Simulation summary

amorphous InGaZnO4 surface carrying 6.9 × 10¹⁴ OH/cm², band of the O-H stretch of OH bonded to two Zn (one mode per cell) at the reacting site before the step O-H* + TiCl4 → O-TiCl3* + HCl, supercell cross-section 1.2 nm² / r2SCAN+rVV10 (remark: not checked against measurements; one small patch, and a learned potential made the glass) / per-cell infrared absorption intensity for light polarized normal to the surface: 14 km/mol
hexagonal gallium nitride, nitrogen antisite on the gallium site, charge -2, spin 1, about C1 symmetry, nucleus: Ga with 4 N at 1.84 to 2.01 Å, 2.79 Å from the atom with the most spin / r2SCAN on HSE06 geometries (remark: the state is in doubt; the ground state is unsure; the isotropic part lacks core polarization; in a test radical the isotropic part was over 25% off the all-electron value) / Fermi contact term for ⁶⁹Ga: -10.5 MHz / b(⁶⁹Ga) (axial hf term, A∥ = a + 2b): 0.65 MHz
unpassivated Co(0001) surface, reaction MoF6 → MoF5* + F* (dissociative adsorption), periodic surface cell, 0.84 nm² / RPBE//r2SCAN+rVV10 (remark: r2SCAN+rVV10 missed its lab check on barriers; a higher saddle may lie on the way; the saddle covers only a later part of the step) / highest minimum-to-saddle barrier: 0.85 eV
amorphous Ga-Zn mixed oxide with a molar Ga-to-Zn ratio of 1:5, O atom (bonded to 5 Zn at 1.99 to 2.34 Å), defect-free, melt-quenched sample 5 / r2SCAN with semicore states (remark: such values missed their lab check; a learned potential made the glass) / oxygen-17 quadrupolar coupling C_Q: -1.15 MHz
a bilayer of PtSSe (Se-Pt-S from the bottom) on SnS2 in AbC AcB stacking, sites lettered from the bottom, anions in capitals, strained to a common lattice / HSE06 on r2SCAN+rVV10 geometries (remark: not checked against measurements) / computed bandgap: 1.3 eV
amorphous oxide with a metal composition of In:Ga:Zn = 3:1:2, O atom (bonded to 1 In, 1 Ga and 1 Zn; 2.93 Å from the defect) at an O vacancy with one H 4.4 Å away (charge -1; as H on metal; the missing O was bonded to 3 In; the metals nearest to the vacant site are In at 1.5 Å, In at 2.2 Å, Ga at 2.5 Å, In at 2.7 Å and In at 3.5 Å) / r²SCAN (remark: such values missed their lab check; a learned potential made the glass; it may ionize in a larger cell; metals trap two of the electrons, and in HSE06 such forms are almost never as stable as charge +1; includes a lasting rearrangement of the glass; the sign means little, as η is near 1) / oxygen-17 quadrupolar coupling C_Q: -3.57 MHz / ηQ: 0.92
second transition state in the aqueous cleavage of the Si-P bond of SiF3-PH2 (a cluster model of phosphorus-doped silicon) by HF2⁻, 3 further explicit waters, etchant at 1 mol/L, associative path; at this point: Si-F forms and H transfer / ωB97M-V/SMD//B3LYP-D4 / WBI(Si–P_leaving): 0.80 / central Si atomic charge (IAO): 1.79 e / IAO charge on the leaving P: -0.24 e / Wiberg bond index of the forming Si–F bond: 0.14
bare RuO2(110), ordered monolayer of the sulfonic acid C8H18O3S (R-SO3H → RSO3* + H*, R = octyl, H* on a surface anion), 3.4 molecules per nm², 2 per cell / rev-vdW-DF2 (remark: not checked against measurements; r2SCAN+rVV10's magnetism here may be an artefact) / work function of the bare surface: 5.68 eV
uncovered (111) face of rhodium, band of the Mo-F stretch of F bonded to Mo and Rh (the higher in wavenumber of 2 such; one mode per cell) at the reacting site after the step MoF6 → MoF5* + F*, supercell cross-section 1.0 nm² / r2SCAN+rVV10 (remark: not checked against measurements; the product may have lower forms) / per-cell infrared absorption intensity for light polarized normal to the surface: 16 km/mol
bare InP(110), surface P atom (bonded to 3 In, and to O of the adsorbate; 0.2 Å below the adsorbate-free surface's top heavy atom) beside reacted H2O2 (split into O (on P) and H2O (on In)), coverage 0.68 per nm² / r2SCAN+rVV10 (remark: other products may be lower) / shortest P–In bond length: 2.55 Å / longest P–In bond length: 2.60 Å / P–O bond length to the adsorbate: 1.54 Å
aminated m-HfO2(001) with 3.8 bridging NH2/nm² and 3.8 bridging OH/nm², F atom (bonded to N of the surface) of reacted F2 (split into F (on N) and F (on Hf)), surface coverage 0.95 nm⁻² / r2SCAN on r2SCAN+rVV10 geometries (remark: the surface is metastable, as it has a lower form; other products may be lower; less sure, as electrons probably drifted into a level that the hole pulls down) / final-state partial charge on F from Bader analysis, including the charge of the core hole: 0.17 e / core-hole-induced increase in the adsorbate's Bader electron count (overestimates CT): 0.47
amorphous oxide with a metal composition of In:Ga:Zn = 1:2:1, O atom (bonded to 2 In and 2 Ga; 2.73 Å from the defect) at an O vacancy with two H 2.2 and 4.7 Å away (charge +2; as one H on metal and a hydroxyl; the missing O was bonded to 2 In, 1 Ga and 1 Zn; the metals nearest to the vacant site are Zn at 2.0 Å, Ga at 2.1 Å, In at 2.5 Å, In at 2.9 Å and Ga at 3.2 Å) / LAK on r2SCAN geometries (remark: such values missed their lab check; a learned potential made the glass) / oxygen-17 quadrupolar coupling C_Q: -2.37 MHz
W (Im-3m), randomly placed Ni atoms on W sites, 3.0 per 100 lattice sites / r2SCAN on PBEsol geometries / approximate percentage of the projected density of states at EF on W atoms: 92 % / approximate percentage of the projected density of states at EF on Ni atoms: 8 %
a free-standing (111) film of 6 cation layers cut from polar orthorhombic (Pca21) ZrO2, polar axis c, with 1 × (OH⁻ added on the positive face and H⁺ added on the negative face), doped with 2 La for Zr and 1 O vacancy per 46 Å² cell, dopants in the outermost cation layer at the polarization's negative face / r2SCAN+rVV10 (remark: not checked against measurements; includes a lasting rearrangement of the host; sensitive to the arrangement of H; the k-mesh can miss a band edge) / ionization potential of the positively poled surface: 6.53 eV / E_vac − E_VBM at the negative polar surface: 5.50 eV / P+ surface electron affinity: 2.52 eV / electron affinity of the negative polar surface: 1.49 eV / computed bandgap (counting any surface states): 4.0 eV
amorphous silicon oxycarbide with 9% C and no H (modelled as Si42C10O64), reaction Si-C + H2S → Si-SH + H-C of one molecule with one Si-C bond, at one 2.05 Å bond picked for a low transition state, with the attacked Si bonded to 2 O and 2 C, and the leaving C to 4 Si at angles of 100°, 101° and 113° to the bond / transition-state theory on r2SCAN+rVV10 (remark: not checked against measurements; the glass is a bond-switching model; no tunnelling or back reaction) / log₁₀(k0/s⁻¹) at 25 °C, with the zero-point term absorbed into the prefactor k0: 10.6 / log₁₀ k (k in s⁻¹, from the reactant complex, 400 °C): -4.5 / log10 of the reaction rate per bond in s⁻¹ at 400 °C, in equilibrium with the gas at 1 bar: -7.6 / log₁₀(k0/s⁻¹) at 400 °C, with the zero-point term absorbed into the prefactor k0: 10.3 / log₁₀ k (k in s⁻¹, from the reactant complex, 900 °C): 1.7 / log10 of the reaction rate per bond in s⁻¹ at 900 °C, in equilibrium with the gas at 1 bar: -2.4
amorphous In2O3 (a-In2O3), O atom (bonded to 3 In; 2.72 Å from the defect) at interstitial H (charge -1; as H on metal; nearest metals In at 1.9 Å, In at 2.0 Å, In at 2.8 Å, In at 3.3 Å and In at 3.6 Å) / r²SCAN (remark: such values missed their lab check; a learned potential made the glass; usually not the lowest form at this charge) / oxygen-17 quadrupolar coupling C_Q: 5.27 MHz / ηQ: 0.53
Sb adatom on Mo(211) / transition-state theory on RPBE with r2SCAN+rVV10's prefactor (remark: the same calculation in r2SCAN+rVV10 missed its lab check on barriers; the prefactor is assumed, and may be tenfold off) / per-path rate constant for adatom exchange with a surface atom at 25 °C: 2.7e-14 s⁻¹ / per-path rate constant for adatom exchange with a surface atom at 100 °C: 4.2e-09 s⁻¹ / per-path rate constant for adatom exchange with a surface atom at 250 °C: 0.0034 s⁻¹ / per-path rate constant for adatom exchange with a surface atom at 400 °C: 6.5 s⁻¹
wurtzite AlN (P63mc), Zn on Al's site next to a vacancy of N, charge +2, atom: Al with 4 N at 1.82 to 2.22 Å and 1 Al at 2.64 Å, 2.6 Å from the defect / r2SCAN ΔSCF (remark: such values missed their lab check, which had only other elements) / Al 2p core-level shift relative to the perfect crystal: 1.39 eV / initial-state Al 2p binding-energy shift with respect to the pristine crystal: 1.38 eV / final-state contribution to the Al 2p core-level shift relative to the perfect crystal: 0.01 eV
Al (Fm-3m), Ti-B pair (Ti on Al's site and interstitial B), 108-site supercell, 4.46 Å apart, sharing 1 host neighbour, B beside 6 Al / PBEsol on rescaled r2SCAN geometries (remark: not checked against measurements; the interaction reaches far, so further shells and periodic images may matter; may not be converged with the k-mesh) / binding energy of the complex (positive if association is favoured): 0.100 eV
amorphous Ga-Zn mixed oxide with a molar Ga-to-Zn ratio of 1:2, O atom (of a hydroxyl; neighbours Zn at 1.91 Å (which has 4 O), Zn at 1.96 Å (4 O); H at 0.984 Å; 0.98 Å from the defect) at interstitial H (charge +1; as a hydroxyl; nearest metals Zn at 2.3 Å, Zn at 2.4 Å, Ga at 2.5 Å, Zn at 2.8 Å and Zn at 3.0 Å), 1 eV broadening applied, energy calibrant: measured ZnO peak / LAK with a full core hole on r2SCAN geometries (remark: such values missed their lab check; a learned potential made the glass) / X-ray absorption onset E_onset at the O K edge (0.25 Mb criterion): 533.32 eV / centre of gravity of the oxygen K-edge X-ray absorption spectrum over 528–548 eV: 539.47 eV / oxygen K-edge absorption peak energy (1st of 3 peaks): 535.9 eV / O K-edge absorption peak energy (2nd of 3 peaks): 538.3 eV / oxygen K-edge NEXAFS peak position (3rd peak out of 3): 545.3 eV
amorphous oxide with a metal composition of In:Ga:Zn = 2:3:1, O atom (bonded to 2 Ga and 1 Zn at 1.80 to 2.14 Å), defect-free, melt-quenched sample 7 / LAK on r2SCAN geometries (remark: such values missed their lab check; a learned potential made the glass) / oxygen-17 quadrupolar coupling C_Q: -3.42 MHz
4H-silicon carbide, interstitial nickel, 4H, defect charge +1, N_unpaired = 1, free carriers ignored, 1e20 cm^-3 defects, mean over all directions / PBEsol (partly with r2SCAN force constants) + T-matrix and Boltzmann transport (remark: the same calculation in r2SCAN missed its lab check on dopants that give free carriers; the defect's scattering is probably a little low; leaves out scattering by the defect's spin or reorientation; rough, as its electronic state depends on the k-points; sensitive to a small gap between the defect's levels) / lattice contribution to thermal conductivity at 300 K including boundary scattering with Lb = 20 nm: 24.6 W m-1 K-1 / lattice contribution to thermal conductivity at 300 K including boundary scattering with Lb = 100 nm: 51.3 W m-1 K-1 / lattice contribution to thermal conductivity at 300 K including boundary scattering with Lb = 1000 nm: 84.7 W m-1 K-1
AlH2(N(CH3)3)* decomposition to AlH2* and N(CH3)3* on the aluminum-terminated (100) surface of NiAl / rev-vdW-DF2 (remark: this method missed its lab check; only an estimate, as no saddle converged) / activation energy (Ea) relative to the adsorbed reactant state: 0.89 eV
Rh adatom on Os(0001) / r2SCAN+rVV10 (remark: this method missed its lab check on metal adatoms) / energy of adsorption from the free atom (negative for stable adsorption): -5.349 eV